First-principles data

We ran DFT-HSE06 on AgLuSe2 (silver lutetium selenide) (No. 156) and found that its calculated Eg^dir is 2.52 eV.
We ran DFT-r2SCAN on LaI (lanthanum iodide) (No. 194) and found that its net magnetization is 0.00 μ_B/atom.